Calculated properties

amorphous B–Si–O–N (28.4 at.% B, 12.2 at.% Si, 44.6 at.% O and 14.9 at.% N) by r²SCAN (remark: a learned potential made the glass) → static dielectric constant 4.19
amorphous Zn–Sn–In–O (33.6 at.% Zn, 6.4 at.% Sn, 5.5 at.% In and 54.5 at.% O) by r2SCAN+rVV10 (remark: a learned potential made the glass) → density 6.022 g/cm³, Young's modulus 110 GPa, mean coordination of the cations 4.62, mean bond length 2.029 Å, formation energy -1.63 eV/atom
amorphous B–Y–O (24.4 at.% B, 15.6 at.% Y and 60 at.% O) by r2SCAN+rVV10 (remark: a learned potential made the glass) → density 3.666 g/cm³, Young's modulus 81.8 GPa, mean coordination of the cations 4.62, mean bond length 1.941 Å, formation energy -3.13 eV/atom
amorphous As28Ge21Sb21Se30 by r2SCAN with HSE06's shift (remark: a learned potential made the glass) → refractive index at 1550 nm 4.189
non-crystalline Sb₉Si₂₈Te₆₃ by r²SCAN (remark: a learned potential made the glass) → static dielectric constant 14.4
amorphous Zn–Ga–W–O (18.3 at.% Zn, 12.9 at.% Ga, 7.8 at.% W and 61 at.% O) by r2SCAN with HSE06's shift (remark: a learned potential made the glass) → calculated Tauc gap 3.78 eV, refractive index at 633 nm 1.918
amorphous GaGeAsTeSe (atomic ratio Ga:Ge:As:Te:Se = 11:11:12:31.7:34.3) by r2SCAN+D3 (remark: a learned potential made the glass) → formation energy -0.146 eV/atom
amorphous Sn44Si29Zn27 oxide by r²SCAN (remark: a learned potential made the glass) → static dielectric constant 10.4
amorphous Sn–In–Ga–O (15.5 at.% Sn, 11.4 at.% In, 10 at.% Ga and 63.1 at.% O) by r²SCAN (remark: a learned potential made the glass) → static dielectric constant 14.1
amorphous Sn11Te89 by r2SCAN+rVV10 (remark: a learned potential made the glass) → density 5.932 g/cm³, Young's modulus 22.4 GPa, mean coordination 2.67, mean bond length 2.934 Å, formation energy 0.0564 eV/atom
amorphous Ge40Ti37Nb23 oxide by r2SCAN+rVV10 (remark: a learned potential made the glass) → density 3.985 g/cm³, Young's modulus 69.1 GPa, mean coordination of the cations 4.84, mean bond length 1.856 Å, formation energy -2.55 eV/atom
amorphous Ta–Ga–O (20.1 at.% Ta, 11.8 at.% Ga and 68.1 at.% O) by r²SCAN (remark: a learned potential made the glass) → static dielectric constant 14.3